Computed values

| Crystal | Symmetry | Case | Functional | Result |
|---|---|---|---|---|
| AlIn2N3 | Imm2 | - | evGW@r2SCAN | calculated direct gap E<sub>g</sub>,dir 1.617 eV |
| La<sub>4</sub>SeS<sub>3</sub>F<sub>4</sub> | Fmm2 | - | vdW-DF2 | average electron effective mass 0.54 mₑ |
| TiSi2-type RuAl<sub>2</sub> | - | -1% biaxial strain in the (100) plane | GGA-PBEsol | E<sub>strain</sub> 3.548 meV/atom; mean in-plane stress σ<sub>∥</sub> (positive = tensile) -4.225 GPa |
| YPdZn | Cmcm | - | GGA-PBEsol | density of states within about 0.2 eV of the Fermi energy 0.554 states/eV per atom; G<sub>H</sub> 40.05 GPa; isotropic Young's modulus in the Voigt–Reuss–Hill (VRH) scheme 106.3 GPa; isotropically averaged Drude plasma energy 4.663 eV; ρ<sub>0λ</sub> averaged over transport directions 13.85 10⁻¹⁶ Ω m²; ν (Hill average) 0.327 |